[PBEsol] Na2ZnCl4 in Cmmm: computed smallest direct gap = 4.190 eV